Simulation summary

At the HSE06@PBE level, ordered Si0.5Ge0.5 [Imm2, no. 44] ((100)-plane biaxial strain: -2.25%, cell clamped out of plane) shows a calculated band-gap energy of 0.81 eV. As measured, Si0.5Ge0.5 (alloy, amorphous) has an optical gap of 1.45 eV (film, hydrogenated a-Si,Ge:H, about 50 at.% Ge, glow discharge, Tauc plot). At the DFT-r2SCAN level, CdSnSeTe [Ima2] shows a calculated band-gap energy of 0.35 eV. At the optB88-vdW level, KLaTi2O6 [I-42m] (on the lattice of KLaZr2O6) shows a calculated band-gap energy of 1.59 eV. At the DFT-PBEsol level, ScAlN2 [P4/mmm] shows a calculated band-gap energy of 0.57 eV.